Ru4NiPdAl4 (space group Amm2), -1.5% uniaxial strain along [001]
functional: MACE-MPA-0 (machine-learned potential)
cell volume per atom: 13 Å³ per atom

AlSc₂La₂N₅ (space group No. 160)
functional: HSE
calculated minimum direct band gap: 1.067 eV